Simulation summary

BiSeBr, neutral Br vacancy in a sheet, 36-atom cell by PBEsol (remark: doubtful) -> ionization potential 5.05 eV
CaLaAsSe [R3m, no. 160], (112̄0) surface plane, thickness t = 8.6 Å by optB88-vdW -> ionization potential 3.95 eV
V₂CdBr₆, Hf atom occupying a vanadium lattice site in a sheet, site fraction 1/10 by PBEsol -> ionization potential 4.19 eV
magnesium orthogermanate [Pbam, no. 55], (010) surface plane, thickness t = 18.0 Å by PBEsol -> ionization potential 6.44 eV
germanium disulfide [Fdd2, no. 43], (100) surface plane, thickness t = 11.9 Å by r²SCAN (remark: doubtful: the cells may differ in a second way, such as a distortion that only some of them made, so their differences needn't come from the stated change) -> ionization potential 6.43 eV
Rb2ZnAsH [P21/m], (010) surface, 8.4 Å film by r²SCAN -> ionization potential 2.45 eV
CsVO3 [Pbcm], (010) surface, 18.2 Å film by HSE06 -> ionization potential 7.01 eV
La₂GeI₂ [P3̄m1, no. 164], nanosheet, thickness of 2 layers by HISS -> ionization potential 5.34 eV
La₂AuP₂O [C2/m, no. 12], (110) surface plane, thickness t = 8.0 Å by MS1 -> ionization potential 2.95 eV
Si₂CGe [Cm, no. 8], (010) surface plane, thickness t = 6.6 Å by PBEsol -> ionization potential 4.87 eV
Rb₂VF₂Cl₄ [C2/m, no. 12], (110) surface plane, thickness t = 11.2 Å by HSE06 -> ionization potential 7.60 eV
TlCuBiCl6 [C2], (100) surface, 13.8 Å film by GAM -> ionization potential 6.65 eV
AgPS [Pnma, no. 62], (100) surface plane, thickness t = 5.9 Å by HISS -> ionization potential 5.30 eV
cesium tetrafluoroarsenate(III) [C2, no. 5], (100) surface plane, thickness t = 11.4 Å by r²SCAN -> ionization potential 7.07 eV
PbMn₂Br₆ [C2/m, no. 12], nanosheet, thickness of 2 layers by HISS -> ionization potential 7.65 eV
MgInBr₃ [Pnma, no. 62], (010) surface plane, thickness t = 7.8 Å by r²SCAN -> ionization potential 6.41 eV
Ag₂SbS₃ [Imm2, no. 44], (100) surface plane, thickness t = 9.2 Å by PBEsol+D3(BJ) -> ionization potential 5.53 eV
MgPbS2 [R-3m], (11-20) surface, 7.8 Å film by HSE06 -> ionization potential 5.65 eV
LaAuS2 [C2/m], (010) surface, 11.5 Å film by HSE03 -> ionization potential 5.43 eV
Ba₂TlPCl₂ [P6̄m2, no. 187], (112̄0) surface plane, thickness t = 4.4 Å by PBEsol -> ionization potential 2.89 eV
BaAg2GeS4 [I222], (001) surface, 15.9 Å film by LDA -> ionization potential 5.24 eV
Hf₃Ti₂S₁₀ [C2/m, no. 12], nanosheet, 1L by r²SCAN -> ionization potential 6.46 eV
MgPbSSe [P-6m2], (11-20) surface, 10.0 Å film by r²SCAN -> ionization potential 5.33 eV
lanthanum niobate [P2/c, no. 13], (010) surface plane, thickness t = 5.7 Å by r²SCAN -> ionization potential 6.97 eV